Calculated properties

According to r²SCAN, a Cu-on-Si substitution in 4H-silicon carbide (P6₃mc) (ground-state configuration in each charge state) (remark: not checked against measurements) has a lowest eigenvalue of the elastic dipole tensor in charge state 0 (positive for lattice expansion) of 4.3 eV, a second-largest principal component of the elastic dipole tensor for charge state 0 (positive if the defect expands the lattice) of 4.3 eV and a largest principal value of the elastic dipole tensor in charge state 0 (positive for lattice expansion) of 4.6 eV.
At the DD-r2SCAN level, an O self-interstitial in m-hafnium oxide (ground-state configuration in each charge state) (remark: not checked against measurements) shows a lowest eigenvalue of the elastic dipole tensor in charge state 0 (positive for lattice expansion) of 1.8 eV, a second-largest principal component of the elastic dipole tensor for charge state 0 (positive if the defect expands the lattice) of 4.6 eV and a largest principal value of the elastic dipole tensor in charge state 0 (positive for lattice expansion) of 6.5 eV.